Calculated properties

Al1 F6 Li2 Na1 (No. 148) by r2SCAN+rVV10 -> calculated bandgap 8.70 eV
Al2 Mo1 Ti3 (No. 164) by r2SCAN -> calculated bandgap 0.00 eV